formula, symmetry, method, remark, net spin moment [Bohr magnetons per atom]
paraelectric Al2BaO4, -, r2SCAN+rVV10, -, 0.0
Y3BiSe2, P-3m1, r2SCAN meta-GGA, -, 0.0
InAsO3, Pnma, r2SCAN+rVV10, -, 0.0
BiInTe, P-3m1, HSE06 hybrid DFT, -, 0.0
Mg2As2O7·2H2O, "P21/c, #14", r2SCAN meta-GGA, -, 0.0
La4N3S, R-3m, HSE06 hybrid DFT, -, 0.0
La-Cu-Zn compound La2Cu5Zn12, "R-3m, #166", r2SCAN+rVV10, -, 0.0
Bi2ErO4Cl, "P4/mmm, #123", HSE06 hybrid DFT, 4f moments left out, 0.0
Al4CdSb4S, "I-4, #82", HSE06+D3, -, 0.0
magnesium zinc tin oxide MgZnSnO4, "Imma, #74", r2SCAN+rVV10, -, 0.0
CsTl4Bi2, Pnnm, r2SCAN+rVV10, -, 0.0
CdSnSbAs, I212121, r2SCAN+rVV10, -, 0.0
Mn4Si7, P-4c2, r2SCAN meta-GGA, -, 0.0
Mo6LaSe4S4, "P1, #1", r2SCAN meta-GGA, -, 0.0
barium aluminum germanide Ba2AlGe2, "C2/m, #12", r2SCAN meta-GGA, -, 0.0
Mg-Ag-Al compound MgAg6Al3, "P21/m, #11", r2SCAN meta-GGA, -, 0.0
Al2CrF9, P-3m1, r2SCAN+U, -, 0.0
Ta6V7, R-3m, r2SCAN meta-GGA, -, 0.0
Dy2Co2Ga, Immm, r2SCAN meta-GGA, 4f moments left out, 0.5
Pd-Ag compound Pd7Ag6, "R-3m, #166", r2SCAN meta-GGA, -, 0.0
ilmenite CdTiO3, R-3, optB86b-vdW, -, 0.0
ordered Bi2Te1.5S1.5, "R-3m, #166", r2SCAN+rVV10, -, 0.0
AgHg2, I4/mcm, r2SCAN+rVV10, -, 0.0
TbCoO3, Pnma, r2SCANh, 4f moments left out, 0.0